Simulation summary

| Formula | Case | Method | Isotropic ¹⁷O hyperfine constant A_iso [MHz] | Anisotropic ¹⁷O hyperfine coupling constant b (A∥ = a + 2b) [MHz] | Nuclear quadrupole coupling constant of ¹⁷O [MHz] | Voronoi spin population of the atom [electrons] |
|---|---|---|---|---|---|---|
| sapphire (Al₂O₃) | Oᵢ-Hf_Al complex, charge +2, spin 1/2, about C1 symmetry, nucleus: O with 4 Al at 1.87 to 2.03 Å, 3.55 Å from the atom with the most spin | DD-PBE0 on HSE06 geometries | -4.20 | -2.71 | 2.28 | 0.014 |